DFT results

Calculations on C10H8O2 (No. 4) with r2SCAN+rVV10 yield an avg. Bader vol. (C) of 9.8 Å^3, an avg. Bader vol. (H) of 6.4 Å^3 and an avg. Bader vol. (O) of 15.5 Å^3.

With r²SCAN, we obtain for rhombohedral KIO3 (R3m) an avg. Bader vol. (K) of 20.9 Å^3, an avg. Bader vol. (I) of 15.4 Å^3 and an avg. Bader vol. (O) of 17.7 Å^3.

With r²SCAN, we obtain for MnFeIrGe (No. 31) an avg. Bader vol. (Mn) of 10.0 Å^3, an avg. Bader vol. (Fe) of 11.2 Å^3, an avg. Bader vol. (Ir) of 18.9 Å^3 and an avg. Bader vol. (Ge) of 13.0 Å^3.

Calculations on Ni5ZnAl2 (No. 139) with r²SCAN yield an avg. Bader vol. (Ni) of 13.7 Å^3, an avg. Bader vol. (Zn) of 11.0 Å^3 and an avg. Bader vol. (Al) of 5.4 Å^3.

Calculations on ZrTiAs (I4/mmm) with r²SCAN yield an avg. Bader vol. (Zr) of 16.3 Å^3, an avg. Bader vol. (Ti) of 12.8 Å^3 and an avg. Bader vol. (As) of 24.0 Å^3.

Calculations on La6FeNiIn2 (I4mm) with r²SCAN yield an avg. Bader vol. (La) of 27.1 Å^3, an avg. Bader vol. (Fe) of 18.7 Å^3, an avg. Bader vol. (Ni) of 20.8 Å^3 and an avg. Bader vol. (In) of 49.7 Å^3.

With r²SCAN, we obtain for Ti4Co5Ga (No. 123) an avg. Bader vol. (Ti) of 9.7 Å^3, an avg. Bader vol. (Co) of 15.7 Å^3 and an avg. Bader vol. (Ga) of 12.9 Å^3.

Calculations on AcSbO2Se (No. 63) with r²SCAN yield an avg. Bader vol. (Ac) of 22.3 Å^3, an avg. Bader vol. (Sb) of 17.9 Å^3, an avg. Bader vol. (O) of 13.4 Å^3 and an avg. Bader vol. (Se) of 32.1 Å^3.